According to GGA-PBEsol, tetragonal MgFeO2 [I41/amd, #141] has a magnetic moment of 0.99 μB per atom.
According to GGA-PBEsol, BaAg2SeTe [P3m1] has a mean atomic volume of 27.5 Å³ per atom.
According to vdW-DF3-opt2, trigonal ordered TiSSe0.5Te0.5 [P3m1, #156] has a mean atomic volume of 21.2 Å³ per atom.
At the MACE-MPA-0 (machine-learned potential) level, trigonal ordered LaInSi0.5Ge1.5 [P3m1, #156] shows a K0 of 58 GPa.
According to HSE, rhombohedral ordered Mg0.5Zn0.5Se [R-3m, #166] (under biaxial strain of +2% in the (0001) plane, other dimensions fixed) has a computed Eg of 1.17 eV.
According to TPSSh, rhombohedral Rb3AuSeS [R3c, #161] (at the lattice parameters of K3AuSeS) has a computed Eg of 3.33 eV.
According to LDA, La2Zn2AsSbO2 [P4mm] (remark: doubtful: it includes the strain energy of another functional's geometry) has a formation energy per atom of -1.95 eV per atom.
According to HSE, tetragonal MoZn8 [I4/mmm, #139] (at the lattice parameters of MoPd8) has a density of states N(E) averaged over approximately EF ± 0.2 eV of 0.325 states/eV per atom.
At the r²SCAN level, tetragonal ordered Sc0.625Al0.375N [P4mm, #99] (remark: without LO-TO splitting) shows a highest-frequency Γ mode without LO–TO splitting of 798 cm⁻¹.
At the SCAN+rVV10 level, rhombohedral ordered SnSe0.5S1.5 [R-3m, #166] (under biaxial strain of -1.2% in the (0001) plane) shows a mean atomic volume of 23.7 Å³ per atom.
According to GGA-PBEsol, tetragonal ordered BeSn0.5Ge0.5P2 [I-4, #82] has a K0 of 83 GPa.
According to PET-OMAD-S (machine-learned potential), tetragonal BVO4 [I41/amd, #141] has a mean atomic volume of 7.9 Å³ per atom.
At the GGA-PBEsol level, SrLuAgSe3 [Cmcm] shows a K0 of 52 GPa.
At the GGA-PBEsol level, L12 Ni3In (remark: without LO-TO splitting) shows a highest-frequency Γ mode without LO–TO splitting of 257 cm⁻¹.
At the r²SCAN level, orthorhombic MnFeInGa [Pmmm, #47] shows a density of states N(E) averaged over approximately EF ± 0.2 eV of 0.372 states/eV per atom, a ⟨vF⟩ of 6.382 10⁵ m/s, a spin polarization near the Fermi level of -11.32 % and a maximum atom-resolved spin moment of 3.681 μB.
According to r²SCAN, tetragonal CaLa2Ga3 [P4/mmm, #123] has a mean atomic volume of 26.0 Å³ per atom.